Calculated properties

Within DFT (PBEsol), tetragonal PdPt2Sn [#123] is found to have a ρ(300 K) of 30 μΩ·cm.
Within DFT (PBEsol), Ta2Al [Fmmm] is found to have a ρ(300 K) of 20 μΩ·cm. Experiment gives Ta2Al (P42/mnm) a resistivity of 462 μΩ cm.
tetragonal AuCuSi2Y [#119] was studied in r2SCAN meta-GGA, where its ρ(300 K) equals 13 μΩ·cm.
Within r2SCAN meta-GGA, rock-salt zirconium mononitride [#225] (uniaxial strain ∥ [001]: +2.4%, transverse dimensions constant) is found to have a ρ(300 K) of 17 μΩ·cm. As measured, unstrained ZrN (Fm-3m) has a resistivity of 20 μΩ cm (ceramic).
cubic SrYZn2 [#225] was studied in DFT (PBEsol), where its ρ(300 K) equals 37 μΩ·cm.
Within DFT (PBEsol), rhombohedral GaZn3 [#166] is found to have a ρ(300 K) of 7 μΩ·cm.
Within r2SCAN meta-GGA, tetragonal AuPtSr2 [#123] is found to have a ρ(300 K) of 14 μΩ·cm.
Within r2SCAN meta-GGA, cubic GaIrMgRu [#216] is found to have a ρ(300 K) of 13 μΩ·cm.